Computed values

aqueous species Mg(C2H4NO2)(H2O)4⁺, octahedral, singlet, ligand bound by 1 amine N and 1 carboxyl O; ligand, in any protonation state: glycinate
functional: B3LYP-D4/C-PCM with no outer waters
Mg-O(carboxy) bond length: 2.036 angstrom
length of the bond between Mg and the amine N of the ligand: 2.181 angstrom
shortest Mg–Ow bond distance: 2.090 angstrom
maximum Mg–O(water) bond length: 2.108 angstrom